We ran rev-vdW-DF2 on WGeSi(110) surface [#107] (9.2 Å film) (remark: doubtful: it includes the strain energy of another functional's geometry) and found that its surface energy is 2.15 J/m2.